Simulation summary

According to r2SCAN, a Ga atom (bonded to 4 O; 2.80 Å from the defect) at interstitial H (charge -1; as H on metal; nearest metals In at 2.1 Å, In at 2.1 Å, Zn at 2.7 Å, Ga at 2.7 Å and In at 2.7 Å) in a-InGaZnO4 (remark: not checked against measurements; a learned potential made the glass; usually not the lowest form at this charge; without the cell's charged background, about 0.2 eV higher per unit of positive charge; with the core hole its sign may differ) has an initial-state Ga 1s binding-energy shift (relative to its element's mean in the defect-free film) of 0.07 eV and an initial-state Ga 1s binding-energy shift (relative to the same atom without the defect) of -0.01 eV.